DFT (r2SCAN) predicts that Cu3Nb(PO4)4 (#6) has a Nb-site Vzz of 16.0 ×10²¹ V/m², a η of the EFG at Nb of 0.02, a Nb quadrupolar coupling constant CQ (absolute value) of 124 MHz and a position of the highest-frequency peak in the niobium NQR spectrum of 20.7 MHz.
DFT (r2SCAN) predicts that La2N2Te (C2/c) has a La-site Vzz of -9.62 ×10²¹ V/m², a η of the EFG at La of 0.80, a La quadrupolar coupling constant CQ (absolute value) of 47.9 MHz, a position of the highest-frequency peak in the lanthanum NQR spectrum of 9.57 MHz, a N-site Vzz of 5.04 ×10²¹ V/m² and a η of the EFG at N of 0.20.
DFT (r2SCAN) gives Sr2NiIr2 (#71) a Sr-site Vzz of -8.17 ×10²¹ V/m², a η of the EFG at Sr of 0.62, a Sr quadrupolar coupling constant CQ (absolute value) of 60.3 MHz, a position of the highest-frequency peak in the strontium NQR spectrum of 9.73 MHz, a Ni-site Vzz of 3.20 ×10²¹ V/m² and a η of the EFG at Ni of 0.74.
DFT (r2SCAN) gives AgBiPdS3 (#19) an Ag-site Vzz of -5.81 ×10²¹ V/m², a η of the EFG at Ag of 0.45, a Bi-site Vzz of -35.0 ×10²¹ V/m², a η of the EFG at Bi of 0.71, a Bi quadrupolar coupling constant CQ (absolute value) of 357 MHz and a position of the highest-frequency peak in the bismuth NQR spectrum of 57.0 MHz.